Computed values

DFT (PBEsol) gives a tungsten atom occupying a carbon lattice site in 4H-SiC (4H polytype, off-site W_C(h) resembling W_i next to V_C, charge state +3, 1 unpaired electron) (remark: from a small supercell, whose images affect the defect strongly) an on-site spring constant k_min of tungsten in the most compliant direction of 21.9 eV/Å², a middle eigenvalue of the on-site force-constant matrix of W of 37.0 eV/Å² and a largest eigenvalue of the on-site force-constant matrix of W of 37.7 eV/Å². DFT (PBEsol) gives diffusion of the Si self-interstitial along the (112)[1-10] symmetric tilt grain boundary in C11b WSi2 (remark: not checked against measurements) a migration barrier in the easiest direction minus the bulk's, plus the segregation energy of -3.75 eV. PBE0-D3(BJ) on r2SCAN+rVV10 geometries gives the reaction Ga-O + HCl → Ga-Cl + H-O of one molecule with one Ga-O bond in non-crystalline Ga2O3 (one reaction site selected for a low transition state, bond length 2.03 Å, 5 O on the attacked Ga, 4 Ga on the leaving O, angles to that bond at O of 92°, 94° and 138°) (remark: a learned potential made the glass) a calculated Γ-point band gap of the cell before the molecule is introduced of 4.58 eV. r2SCAN+rVV10 predicts that Mo(CO)6 adsorbed on bare Si0.5Ge0.5(100), with buckled dimers (p(2×2)) (coverage 0.82 per nm², intact) (remark: this method missed its lab check; one random arrangement of the alloy; at best metastable, as a reacted form is lower in r2SCAN+rVV10) has an adsorption energy (negative if bound) of -0.51 eV. r2SCAN+rVV10 gives a bilayer of GaSe-type Ga2SSe (S-Ga-Ga-Se from the bottom) with its upper layer shifted 7/12 of the cell's long diagonal from AbbA AccA stacking (sites lettered from the bottom, anions in capitals, AbbA BaaB is at 1/3) (remark: not checked against measurements) a relative stacking energy (reference: AbbA BaaB) of 9.83 meV per unit cell, an interlayer spacing d (between the facing atomic planes) of 3.318 Å and a potential step ΔV (upper minus lower vacuum) of 429.7 mV. r2SCAN+rVV10 gives an F atom (in F4HO2W; bonded to W; accepting 2 H bonds from O; one of 4 alike) of the adsorbed product of the step O-WF5* + H2O2 → O-WF4(OOH)* + HF (earlier: WF6 binds at O-H and loses F as HF) on silanol-terminated SiO2 (α-cristobalite, (101) face) with 4.9 single ≡Si–OH sites per nm² (coverage = 0.61/nm2) (remark: the product may have lower forms) a bond distance R(F–W) of 1.92 Å, a closest H···acceptor contact distance in hydrogen bonds received from O–H groups of 1.78 Å and a perpendicular height above the outermost heavy atom of the adsorbate-free substrate of 1.1 Å. r2SCAN+rVV10 gives layered hexagonal (held flat) AlN with Mg on 12.5% of the cation sites and Hf on 12.5% of the cation sites, with the dopants confined to every second basal plane (relaxed lattice, Al36Mg6Hf6N48 simulation cell) (remark: not checked against measurements) a unit-cell dimension a of 3.385 Å and a c lattice parameter of 4.251 Å. r2SCAN+rVV10//rev-vdW-DF2 predicts that the reaction CH2CNH* → CH2CN* + H* on Ni/Si-terminated NiSi(010) (axes b < a < c) (remark: the same calculation in rev-vdW-DF2 missed its lab check) has an Ea from the adsorbed reactant of 1.53 eV and a transition-state level on the energy profile, with the gas-phase reactant as zero of -1.73 eV. B2GP-PLYP-D3(BJ)//ωB97X-D3(BJ) predicts that the gas-phase dissociative ionization e⁻ + Hf(NHtBu)(OMe)3 → Hf(NHtBu)(OMe)2⁺ (rearranged) + OCH3 + 2 e⁻ (remark: not checked against measurements) has a thermochemical threshold at 0 K of 10.67 eV. LAK on r2SCAN geometries gives a Zn atom (bonded to 4 O; 3.88 Å from the defect) at interstitial H (charge -1; as a hydroxyl; nearest metals Zn at 2.3 Å, Zn at 2.7 Å, Zn at 2.7 Å, Ga at 2.8 Å and In at 2.8 Å) in a-InGaZnO (In:Ga:Zn = 1:1:4) (remark: such values missed their lab check; a learned potential made the glass; metals trap two of the electrons, and in HSE06 such forms are almost never as stable as charge +1; includes a lasting rearrangement of the glass) a C_Q(⁶⁷Zn) of 21.9 MHz. PBEsol on HSE06 geometries predicts that interstitial Ta in alpha-Al2O3 [R-3c] (charge +2, spin 1/2, about Ci symmetry) (remark: this charge is never the stable one) has a total aluminum spin population of 0.06 electrons, a total oxygen spin population of 0.30 electrons and a total tantalum spin population of 0.64 electrons. PBE0-D3(BJ)/SMD//B3LYP-D4 gives the aqueous cleavage of the Si-O bond of Si(OH)3-OHf(OH)3 (a cluster model of a silicate of Hf) by F⁻ (3 further explicit waters, etchant at 1 mol/L, associative path) (remark: this method missed its lab check; the metal has fewer neighbors than in many solids, so may react far more easily than its film; the metal may hold too few waters; forms with a further bridge, which can be much lower, were left out) a Gibbs energy of activation at 25 °C taken as the largest increase from the reactants or any preceding minimum of 62.1 kJ/mol and a log10 of the pseudo-first-order Eyring rate constant per bond in s⁻¹ at 25 °C and 1 mol/L etchant of 1.9. PBEsol ΔSCF on HSE06 geometries predicts that a Hf atom (bonded to 4 O at 1.95 to 2.24 Å and 1 Hf at 3.16 Å; 1.7 Å from the defect's centre; 1.0 Å into the monoclinic HfO2 from the interface) at an O vacancy (charge -1; spin moment 1 μB; 0.8 Å into the monoclinic HfO2 from the interface) in a stack of m-HfO2(001) on a-SiO2 (remark: atoms' shifts narrowly missed their lab check; one small model of the interface; includes a move of the unpaired electrons, which photoemission may not show; the frozen core made Hf's shifts 21% too large in test molecules) has a screening part of the defect-induced Hf 4f core-level shift (same atom, with vs. without the defect) of -0.74 eV. r2SCAN+rVV10//rev-vdW-DF2 predicts that the reaction NH3* + O* → NH2* + OH* on Si-terminated HfSi(210) (axes b < c < a) (remark: the same calculation in rev-vdW-DF2 missed its lab check) has an E_act vs. separately adsorbed reactants of 1.53 eV. r2SCAN on HSE06 geometries gives a vacancy of B next to interstitial H in BN [F-43m] (charge -1, spin 1/2, about Cs symmetry, nucleus: B with 4 N at 1.49 to 1.60 Å, 3.06 Å from the atom with the most spin, mean of 2 alike) a nuclear quadrupole coupling constant of ¹¹B of -1.10 MHz and a net unpaired spin inside the atomic Voronoi polyhedron of -0.002 electrons. HSE06 hybrid DFT predicts that H interstitial close to the Ge(001)/Al2O3 interface (7.0 Å into the Ge from interface 2, lower (001) face of Ge against Al2O3, bonded to 2 Ge at charge +1 and to 1 Ge at charge -1) (remark: one site in one model; shallow levels aren't counted) has a preferred charge state for a Fermi level at the Ge valence-band edge of 1 e and an equilibrium charge state at EF = EC in Ge of -1 e. r2SCAN meta-GGA predicts that the (100) surface plane of TiAl3 intermetallic [I4/mmm, No. 139] (D0_22, 15.3 Å thick slab, (1×1) cell relaxed, cut at an interplanar spacing of 1.91 Å, mixed Ti/Al termination on both sides, for the Al atom at depth 0.08 Å beneath the topmost atom) (remark: r2SCAN probably overstates the clean faces' magnetism) has an outward displacement from the ideal bulk position of -0.04 Å, a lateral atomic relaxation from the bulk-truncated position of 0.00 Å, a net Bader charge of -0.13 e and a shortest Al-Ti interatomic distance of 2.688 Å. binary-encounter-Bethe (BEB) theory on G0W0 levels//ωB97X-D3(BJ) predicts that gaseous ZrCp2Cl (name: chlorobis(cyclopentadienyl)zirconium) (remark: not checked against measurements) has a total ionisation cross section σ_ion for 8 eV electrons of 0.405 Å², a total ionisation cross section σ_ion for 10 eV electrons of 1.33 Å², a total ionisation cross section σ_ion for 12 eV electrons of 3.40 Å², a total ionisation cross section σ_ion for 15 eV electrons of 7.47 Å², a total ionisation cross section σ_ion for 20 eV electrons of 14.6 Å² and a total ionisation cross section σ_ion for 30 eV electrons of 24.4 Å². HISS predicts that a selenium atom occupying an oxygen lattice site in bixbyite In2O3 (total spin moment of 1 μB in the +5 charge state and 0 μB in the +4 charge state) (remark: it has rearranged away from the named sites; one charge is never the lowest (negative U); an unsure charge correction; such values missed their lab check) has an Eem for electron capture at q = +5 (vertical, if radiative) of 1.87 eV. scalar-relativistic CCSD(T) predicts that a single gas-phase pair of neutral Re and Ir atoms (lowest electronic state obtained, classical binary collision, repulsive part of the potential only, energy in the centre-of-mass frame) (remark: not checked against measurements; less sure, as one determinant describes the pair poorly) has a transport cross section at 100 eV of 5.19 Å². rev-vdW-DF2//r2SCAN+rVV10 predicts that the reaction SiH2Br2(g) → SiH2Br* + Br* (dissociative adsorption; SiH2Br goes to the Si rest atom and Br to the Si adatom) at an adatom and the nearest rest atom (bare Si and bare Si) on clean Si(111)-2×2 adatom surface (A = 1.54 nm² per surface cell) (remark: not checked against measurements) has an adsorption energy of the reactant before it reacts (negative values mean binding) of -0.49 eV and an energy change on going from the separated reactants to the product of -2.09 eV. HSE06 hybrid DFT predicts that a barium atom occupying an indium lattice site in zinc-blende InSb [F-43m, No. 216] (remark: this method missed its lab check) has a most positive stable charge state of 1 e and a lowest stable charge state of 0.00 e. ωB97M-V/SMD//B3LYP-D4 predicts that the aqueous cleavage of the Si-Ge bond of SiH-Ge at a corner of a ten-atom cage cut from silicon and capped with H, as on a (111) face, with Si elsewhere (a cluster model of SiGe) by water (model with 3 extra explicit waters, reacting associatively in pure water) (remark: this method missed its lab check) has a free energy of the pre-reaction complex with respect to the isolated reactants at 25 °C of 19.0 kJ/mol, a relative Gibbs free energy of TS1 (Si-O bond forming and 2 H transfers, 25 °C, separated reactants set to zero) of 103.9 kJ/mol, a Gibbs free energy at 25 °C of adduct intermediate Int1 referenced to the infinitely separated reactants of 91.8 kJ/mol, a second-intermediate free energy referenced to the free reactants (bond broken, entering group bonded to the centre, 25 °C) of 107.0 kJ/mol, a Gibbs free energy change at 25 °C from the separated reactants to the third transition state (2 H transfers) of 111.6 kJ/mol and a relative free energy of the product complex (PC) at 25 °C, with the sum of the isolated reactants set to zero of -7.1 kJ/mol. r2SCAN meta-GGA predicts that NiAl3 intermetallic [Pnma, No. 62] (cementite structure with lattice parameters c < a < b, uniaxial tensile stress in the [100] direction, transverse stresses relaxed) (remark: not checked against measurements) has an engineering tensile strain at peak stress of 12.5 %. RPBE//rev-vdW-DF2 predicts that the reaction Pt(CH3)2(CO)2(g) + H2(g) → Pt(s) + 2 CO(g) + 2 CH4(g) (remark: this method missed its lab check, putting depositions too far uphill) has a ΔE_elec of reaction of -0.70 eV, a ΔG_rxn (200 °C, each gas at 1 bar) of -1.84 eV, a ΔG_rxn (300 °C, each gas at 1 bar) of -2.09 eV and a ΔG_rxn (400 °C, each gas at 1 bar) of -2.32 eV. optB88-vdW//rev-vdW-DF2 predicts that an adlayer of atomic I on Al-terminated D023-ZrAl3(110) (in-plane cell area 1.47 nm²) (remark: not checked against measurements; the surface itself rearranges) has a ΔEf per adsorbate at 6.1 nm^-2 vs. I2(g), mean of -1.67 eV and a ΔEf per adsorbate at 6.8 nm^-2 vs. I2(g), mean of -1.56 eV. r2SCAN meta-GGA gives interstitial O near the SiO2/4H-SiC interfaces on both polar faces (2.0 Å into the amorphous SiO2 from interface 2, the C face, (000-1), of 4H-SiC against SiO2, bonded to 1 O + 1 Si at charge 0, bonded to 2 Si at charge -2) (remark: one site in one model; its rebonding leaves an atom further out short of a bond; not converged with the cell's size; its depth differs with its charge; the same calculation in HSE06 missed its lab check) a thermodynamic transition level ε(-1/-2) relative to the 4H-SiC valence band maximum of 1.81 eV. r2SCAN+rVV10 gives BCl3 on OH/H-terminated GaN(10-10), one OH per top Ga and one H per top N (associative (non-dissociative) adsorption at 1.01 nm⁻²) (remark: not checked against measurements; at best metastable, as a reacted form is lower in r2SCAN+rVV10; a bond of the surface opens) an adsorption energy (negative if bound) of -1.73 eV. r2SCAN+rVV10 gives the etch step (*Ge)GeH3 → *GeH + GeH2(g) (GeH2 leaving; once the site has reacted with 2 H2) on H-terminated Ge(110) (one H per surface Ge atom) (simulation cell of 1.36 nm²) (remark: its k-points omit Γ, so the gap may be too wide) a calculated energy gap Eg of the thin slab with its surface states prior to the reaction of 2.12 eV. r2SCAN meta-GGA predicts that Hf-doped Σ11 (332)[1-10] symmetric tilt grain boundary in bcc Mo (1 solute atom per 0.93 nm²) (remark: only its sign was checked against measurements) has a Rice-Wang embrittlement energy per solute atom, signed negative for embrittlers and positive for cohesion enhancers, solute not redistributed after cleavage of 0.17 eV and a W_sep(segregated) − W_sep(clean), as-cleaved solute position of 0.03 J/m2. HSE06 hybrid DFT gives an O vacancy with added NH near the interface of SiO2 on Si(001) (model 2) (5.2 Å deep in a-SiO2, measured from interface 1) (remark: one site in one model; not checked against measurements) a passivation reaction energy (negative if exothermic) exchanging atoms with N2 molecules and H2 molecules at a Fermi level at mid-gap of Si of -3.31 eV and a passivation reaction energy (negative if exothermic) from NH3, releasing H2, Fermi level at mid-gap of Si of -2.20 eV. PBEsol on r2SCAN+rVV10 geometries gives a freestanding (110)-oriented nonpolar Pbcn Hf0.5Zr0.5O2 thin film with a thickness of 4 cation layers (Miller indices referred to a 5.0 × 5.7 × 5.2 Å cell, alternating Hf and Zr planes, 3 H2O adsorbed per 39 Å² cell on each surface) (remark: not checked against measurements) an energy of the parent bulk crystal relative to the bulk monoclinic (P21/c) phase of 146.6 meV per cation.